DFT results

## Tl₂Cu₃(SeO₃)₆ (P1̄, No. 2)
DFT-r2SCAN results
energy above the hull (EAH): 0.0 meV atom⁻¹
cohesive energy (E_coh): 3.64 eV per atom
ρ_calc: 5.38 g/cc
SOC-corrected formation energy: -0.801 eV per atom

## Ag₂SnSb (C2/m, No. 12)
DFT-r2SCAN results
bare conduction-electron plasma energy Ep: 5.92 eV
minimum unscreened ħω_p over polarizations: 4.85 eV
lowest plasmon energy: 10.79 eV
negative of the ratio of the real to the imaginary part of the permittivity at 633 nm: 0.54
solar absorptance of an opaque sample: 29 %
visible transmittance T_vis at a film thickness of 10 nm: 20 %

## Na₂PtH₂F₈ (C2/m, No. 12)
DFT-r2SCAN results
effective mass of holes in the b direction: 29 mₑ
effective mass of holes at 17° to the ab-plane normal: 47 mₑ

## ordered PtIn₀.₅Al₀.₅ (P6₃/mmc, No. 194)
DFT-r2SCAN results
shear modulus μ: 56.9 GPa
modulus of elasticity in tension: 153 GPa
Poisson's ratio: 0.34
ρ_calc: 12.9 g/cc
K: 157 GPa
elastic anisotropy (universal index): 0.50

## Ni6GaSi (P4/mmm)
DFT-r2SCAN results
reflectance (λ = 450 nm): 64 %
reflectance (λ = 550 nm): 68 %
reflectance (λ = 633 nm): 69 %
reflectance (λ = 650 nm): 70 %

## BaYAuSe₂S (Cmcm, No. 63)
r2SCAN+rVV10 results
electron effective mass me* along the a direction: 0.46 mₑ
electron effective mass me* along the c direction: 1.1 mₑ
electron mass parallel to the b-axis: 1.2 mₑ

## Ti₅Fe₄In (P4/mmm, No. 123)
DFT-r2SCAN results
volume-specific absorption cross-section σ_abs/V of a small sphere in H₂O (400–700 nm): 12 μm²/μm³
volume-specific absorption cross-section σ_abs/V of a small sphere in H₂O (700–1350 nm): 5.3 μm²/μm³

## Ba₃RhAg₂ (Pnma, No. 62)
DFT-r2SCAN results
bare plasma frequency ωpl: 1.71 eV
r.m.s. Fermi speed: 2.49 ×10⁵ m/s
figure of merit ρ0λ: 44.2 ×10⁻¹⁶ Ω m²
lowest plasma frequency ωp: 1.61 eV
largest principal value of ωp: 1.83 eV
product of resistivity and electron mean free path along the most favourable axis: 40.5 ×10⁻¹⁶ Ω m²

## Rb₈Fe₂O₇ (P2₁/c, No. 14)
r2SCAN+U results
shear modulus μ: 16.5 GPa
modulus of elasticity in tension: 43.1 GPa
Poisson's ratio: 0.30
ρ_calc: 4.11 g/cc
K: 36.3 GPa
elastic anisotropy (universal index): 0.32

## Zr₄N₅ (I4/m, No. 87)
DFT-r2SCAN results
remark: metallic, and in good metals electrons carry most of the heat
PBEsol Wiedemann-Franz electronic thermal conductivity κel at room temperature: 13 W m⁻¹ K⁻¹
bulk-to-shear modulus ratio: 1.63
longitudinal elastic wave velocity (vl): 7.89 km/s
vt: 4.58 km/s
mean sound speed: 5.09 km/s
Debye temperature θD: 643 K
lower limit of lattice thermal conductivity: 1.7 W m⁻¹ K⁻¹

## HfZrCoAs (P2₁/m, No. 11)
DFT-r2SCAN results
Hf 5d partial density of states at the Fermi level per eV per Hf atom: 0.48
Zr 4d partial density of states at the Fermi level per eV per Zr atom: 0.80
Co 3d partial density of states at the Fermi level per eV per Co atom: 0.64
As 4s partial density of states at the Fermi level per eV per As atom: 0.010
As 4p partial density of states at the Fermi level per eV per As atom: 0.13

## Ca6InSi2 (Immm)
DFT-r2SCAN results
cell volume per atom: 29.8 Å^3/atom

## Sc₆IrP₂ (P6̄2m, No. 189)
DFT-r2SCAN results
Sc 3d partial density of states at the Fermi level per eV per Sc atom: 0.62
Ir 5d partial density of states at the Fermi level per eV per Ir atom: 0.20
P 3p partial density of states at the Fermi level per eV per P atom: 0.051

## BaCaGe4 (Immm)
DFT-r2SCAN results
average Ba Bader charge: 1.22 e
average Ca Bader charge: 1.42 e
average Ge Bader charge: -0.66 e

## YTi₂Al₂₀ (Fd3̄m, No. 227)
DFT-r2SCAN results
imaginary part of the dielectric constant due to interband transitions at 3 eV: 17
imaginary part of the dielectric constant due to interband transitions at 5 eV: 7.3

## Ti₂Ni₂CuAl₅ (P4/mbm, No. 127)
DFT-r2SCAN results
average Ti Bader charge: 1.31 e
average Ni Bader charge: -3.11 e
average Cu Bader charge: -0.89 e
average Al Bader charge: 0.90 e